First-principles data

* clean molybdenum (110) surface, reaction Ti(NMe2)4 → Ti(NMe2)3* + NMe2* (Ti(NMe2)4 = tetrakis(dimethylamido)titanium), simulation cell cross-section 1.12 nm²: r²SCAN+rVV10 net Bader charge of the reacting Mo atom at the TS 0.02 e, net Bader charge of the reacting Ti atom at the TS 1.73 e, net Bader charge of the reacting N atom at the TS -1.20 e
* amorphous SiO₂ surface bearing 4.1 OH groups per nm², reaction O-H* + MoOCl4 → O-MoCl4(OH)*, simulation cell cross-section 1.45 nm²: r²SCAN+rVV10 (remark: one patch of a glass that a learned potential made; the slab has a lower form) net Bader charge of the reacting Mo atom at the TS 2.55 e